CuAl2AsS2 (I-4m2) by HSE06 → formation energy per atom -0.83 eV/atom
TeSe2 (C2/m, no. 12), under uniaxial strain of -1% in the [001] direction by optPBE-vdW → frequency of the lowest Γ-point optical mode (negative values denote imaginary frequencies) -69.18 cm⁻¹
Sc2InN3 (P-3m1, no. 164) by GGA-PBEsol → V/N 11.6 Å³ per atom
anhydrous cadmium sulfate (Cmcm, no. 63) by GGA-PBEsol → calculated Eg (direct) 3.341 eV
MgHg2ZnS4 (R3m, no. 160) by GGA-PBEsol → formation energy per atom -0.64 eV/atom
Cd3HgSn4S4 (Cm, no. 8) by HSE06 → V/N 25.8 Å³ per atom
Sc5Al2N7 (R-3m, no. 166) by PET-OMAD-S (machine-learned potential) → arithmetic mean of the Voigt and Reuss shear moduli 151.0 GPa, VRH-averaged elastic modulus E 368.3 GPa, C11 437.9 GPa, C12 117.2 GPa, C13 102.4 GPa, C33 450.1 GPa
Ti6N (P-31m, no. 162), (0001) biaxial strain, ε = +1% by GGA-PBEsol (remark: without LO-TO splitting) → top zone-centre optical mode 571 cm⁻¹